DFT results

ScFe6Si6 [P6/mmm] by r2SCAN => field gradient Vzz (Sc) -0.09 ×10²¹ V/m², field gradient's asymmetry (Sc) 0.00, quadrupole coupling size (Sc) 0.502 MHz, highest NQR line (Sc) 0.108 MHz, field gradient Vzz (Fe) -4.42 ×10²¹ V/m², field gradient's asymmetry (Fe) 0.49